Computed values

## intermediate along the protonolysis pathway PtF5I(g) + HI(g) → PtF4I2(g) + HF(g), triplet, whose only reacting bonds are the old Pt-F and the new H-F
ωB97X-D3(BJ) results
fragment spin population of reactant 1: 0.41

## 1T-HfS2, S-site Si (Si_S), under the most favourable growth conditions for the dopant, Δμ_Si = -0.34 eV and Δμ_S = -1.85 eV relative to the elemental phases
r²SCAN+rVV10 with HSE06 band edges results
remark: not checked against measurements
defect formation energy at the valence band maximum (q = 0): 3.60 eV
defect formation energy at the valence band maximum (q = -1): 5.03 eV
defect formation energy at the valence band maximum (q = -2): 6.63 eV

## Si vacancy near the SiO2/relaxed Si0.5Ge0.5(001) interface, d_int = 8.9 Å in Si0.5Ge0.5 (interface #2), 1NN shell: 2 Ge, 2 Si
HISS results
remark: one site in one model; the same calculation in HSE06 missed its lab check
ε(+1/0) − E_VBM, Si0.5Ge0.5: 0.05 eV

## O-vacancy defect near the HfO2(100) (orthorhombic)/SiO2 (amorphous) interface, site 5.7 Å deep in the orthorhombic HfO2 layer from interface 2, bound to 3 Hf atoms
HSE results
remark: one site in one model; a nearby site is lower; a lower state of another sort isn't counted; this method missed its lab check
thermodynamic transition level (+2/+1) with respect to the valence band maximum of orthorhombic HfO2: 3.68 eV
(+2/+1) CTL below the CBM of orthorhombic HfO2: 2.35 eV
thermodynamic transition level ε(+2/+1) relative to the valence band maximum of amorphous SiO2: 4.08 eV
EC − Et (+2/+1, a-SiO2): 3.39 eV

## cubic BN (No. 216), B-site Rh (Rh_B)
r²SCAN with HSE06 band edges results
most positive stable charge: 2 e

## amorphous indium gallium oxide with an atomic In:Ga ratio of 1:2, O atom (neighbours Ga at 1.86 Å (which has 4 O), Ga at 1.90 Å (5 O), In at 2.07 Å (5 O); 3.8 Å from the defect) at an O vacancy (charge 0; the missing O was bonded to 1 In and 2 Ga; nearest metals Ga at 1.7 Å, In at 1.8 Å, Ga at 2.4 Å, Ga at 3.4 Å and Ga at 3.4 Å)
LAK ΔSCF on r²SCAN geometries results
remark: not checked against measurements; a learned potential made the glass; it may ionize in a larger cell
ΔEB(O 1s) with respect to the pristine-film O average: 0.27 eV

## alpha-Al2O3, O-site N neighboring an O vacancy (N_O–V_O), M_tot = 0 μ_B at q = +3, M_tot = 1 μ_B at q = +2, metastable state at q = +2
HSE results
remark: it has rearranged away from the named sites; a lower electronic state was found; one vibration describes it poorly; such values missed their lab check
Huang–Rhys S of the final charge state +3 after a vertical transition at the geometry of charge state +2: 55
ħω_eff, charge state q = +3, along the +3/+2 configuration coordinate: 45 meV
Huang–Rhys S of the final charge state +2 after a vertical transition at the geometry of charge state +3: 80
ħω_eff, charge state q = +2, along the +3/+2 configuration coordinate: 55 meV

## amorphous In-Ga-Zn oxide (In:Ga:Zn = 2:1:3), O atom (bonded to 1 In, 1 Ga and 1 Zn; to 2 In, 1 Ga and 1 Zn without the defect; 2.83 Å from the defect) at an O vacancy (charge +2; the missing O was bonded to 1 Ga and 3 Zn; nearest metals Zn at 2.3 Å, Zn at 2.4 Å, Zn at 2.6 Å, Ga at 3.0 Å and Zn at 3.4 Å)
LAK on r²SCAN geometries results
remark: such values missed their lab check; a learned potential made the glass
¹⁷O QCC (C_Q): 5.00 MHz

## reaction Cu(hfac)(cod)(g) + 1/2 H2(g) → Cu(s) + Hhfac(g) + cod(g), Hhfac: hexafluoroacetylacetone (enol), cod: 1,5-cyclooctadiene, hfac: hexafluoroacetylacetonate
ωB97M(2) with measured sublimation enthalpies results
remark: the same calculation in ωB97M-V missed its lab check
ΔrH(298 K): 0.46 eV

## gaseous HfCp(OH)3, name: (cyclopentadienyl)trihydroxohafnium
binary-encounter-Bethe (BEB) theory on G0W0 levels//ωB97X-D3(BJ) results
remark: not checked against measurements
maximum total electron ionization cross section σ_max: 22.6 Å²
electron kinetic energy at the ionisation cross-section peak (E_peak): 78 eV

## pristine monoclinic WO3(001), etch step *W + *OH + HF(g) → *W-F + H2O(g) (HF turning OH into H2O; once the site has reacted with 1 HF), A = 1.08 nm² per surface cell
RPBE//r²SCAN+rVV10 results
remark: not checked against measurements
ΔE_ads before reaction (negative if bound): -0.15 eV
ΔE_rxn (separated reactants → separated products): 1.35 eV
reaction energy from the separated reactants to the separated products, at the best site found: -0.01 eV
final-state energy before desorption, relative to the separated reactants: -0.10 eV

## Si, substitutional Sb dopant neighboring a substitutional Te dopant (Sb_Si–Te_Si), lowest-energy structure taken separately for each charge
r²SCAN results
remark: the pair may not be bound
defect relaxation volume in charge state +2 at EF = E_VBM: 26.0 Å3
ΔV_rel (q = +2, EF = EC): 20.3 Å3
sensitivity of the defect formation energy to biaxial tensile strain in the (001) plane, charge state +2, electron chemical potential at the VBM: -199 meV/%
dE_f/dε for uniaxial stress ∥ [110] (ε > 0 in tension, q = +2, EF = E_VBM, min. over orientations): -109 meV/%
formation energy change per unit tensile strain under [110] uniaxial stress, highest value over orientations, q = +2, EF at the valence band maximum: -77 meV/%

## 5-fold site of α-AlF3(01-12), ligand transfer F* + Ga(NMe2)3 → NMe2* + GaF(NMe2)2, which hands NMe2 to a top Al atom (originally bonded to 5 F), A = 1.92 nm² per surface cell
rev-vdW-DF2//r²SCAN+rVV10 results
remark: not checked against measurements
ΔE_ads before reaction (negative if bound): -2.87 eV
final-state energy before desorption, relative to the separated reactants: -1.94 eV
ΔEr between separated reactants and separated products, surface in its lowest-lying structure found: 0.47 eV

## MgO, O-site N neighboring O-site N (N_O–N_O), charge +1, spin 1/2, about D2h symmetry, nucleus: O with 6 Mg at 2.06 to 2.15 Å, 3.35 Å from the atom with the most spin, mean of 8 alike
DD-PBE0 on HSE06 geometries results
remark: this charge is never the stable one
isotropic part of the ¹⁷O hyperfine tensor: -0.66 MHz
¹⁷O dipolar hyperfine coupling T (A∥ = a_iso + 2T): -0.54 MHz
¹⁷O NQCC: -0.69 MHz
∫(ρ↑ − ρ↓) dV over the atom's Voronoi cell: 0.002 electrons

## distorted-rutile NbO2 (No. 88), Na interstitial (Na_i)
r²SCAN results
Na–O nearest-neighbour bond length for charge +1: 2.03 Å

## rutile GeO2 (P42/mnm), Au on Ge's site, in its lowest form at each charge
r²SCAN results
remark: not checked against measurements
acceptor ionization energy (-/0): 1.91 eV
shift per unit pressure of the (0/-1) defect level measured from the valence band edge, ET − EV: 13 meV/GPa
shift per unit pressure of the (0/-1) trap depth measured from the conduction band edge, EC − ET: 38 meV/GPa

## interstitial H near the interface of Hf0.5Zr0.5O2/SiO2 on Si(001), 0.6 Å into the amorphous SiO2 from interface 2, the first interface of SiO2 with Hf0.5Zr0.5O2, bonded to 1 O at charge +1, bonded to 1 Hf at charge -1
TASK results
remark: one site in one model; one charge is only metastable; the H stays a proton, with its electrons on the stack's own atoms; the same calculation in HSE06 missed its lab check
thermodynamic transition level ε(+1/0) relative to the Si valence band maximum: 1.19 eV

## free-standing monolayer 1T-PtSe2 with one Pt vacancy and one adsorbed Cs atom
RPBE on r²SCAN+rVV10 geometries results
remark: not checked against measurements
permeation barrier through the sheet from the upper side, relative to the adsorption site where the atom lands: 2.28 eV
out-of-plane diffusion barrier across the sheet from the bottom side, from the landing site: 2.43 eV

## zinc blende AlN with Sr on 8.33% of the cation sites and Hf on 8.33% of the cation sites, stress-free, one quasi-random Al40Sr4Hf4N48 cell
r²SCAN results
remark: not checked against measurements
ΔE relative to wurtzite: 51.8 meV per formula unit

## the reaction Ni(Me-amd)2* + O* → Ni(Me-amd)* + CH3NC(CH3)(O)NCH3* on Ni(111), Me-amd: N,N'-dimethylacetamidinate
rev-vdW-DF2 results
remark: this method missed its lab check; only an estimate, as no saddle converged
activation barrier with respect to the separately adsorbed reactants: 2.71 eV

## wurtzite GaN with 33.3% Lu on the cation sublattice, 0% biaxially strained (0001) film, disorder represented by a single Ga32Lu16N48 SQS, concerted polarization flip through the flat-layered hexagonal structure
GGA-PBEsol results
remark: the same calculation in r2SCAN+rVV10 missed its lab check; real films switch at far lower fields
homogeneous-switching coercive field from the path's steepest slope, forward: 26.4 MV/cm
theoretical intrinsic coercivity from the steepest slope of the polarization-reversal path, backward: 26.5 MV/cm

## first intermediate in the wet F⁻ etch of AlN, cleaving the Al-N bond of the cluster model Al(NH2)2(NH3)-NHAl(NH2)2(NH3) in aqueous solution, 3 further explicit waters, etchant at 1 mol/L, a path on which the metal first binds the new group; at this point: with the bond whole and a new group other than water on the metal
B3LYP-D4/C-PCM results
d(Al–N) for the bond to the leaving group: 1.950 Å
internuclear separation R(Al–F) of the new bond: 1.849 Å
bond angle between the newly attached and departing groups: 90 °

## initially clean Cu2O(111) with 7.3 adsorbed HCl molecules per nm², A = 1.24 nm² per surface cell
RPBE//r²SCAN+rVV10 results
remark: a rebuilt layer, which a real surface needn't reach
modification-induced vacuum level shift, measured against the potential deep inside the slab: 0.29 eV

## amorphous In-Ga-Zn oxide (In:Ga:Zn = 5:1:3), O atom (bonded to 1 In, 2 Ga and 1 Zn; 3.72 Å from the defect) at interstitial H (charge +1; as a hydroxyl; nearest metals Zn at 2.4 Å, Zn at 2.5 Å, Zn at 2.5 Å, In at 2.6 Å and In at 2.7 Å)
r²SCAN results
remark: such values missed their lab check; a learned potential made the glass; the structure isn't a minimum in HSE06; includes a lasting rearrangement of the glass; the sign means little, as η is near 1
¹⁷O QCC (C_Q): 1.14 MHz
EFG tensor asymmetry: 0.93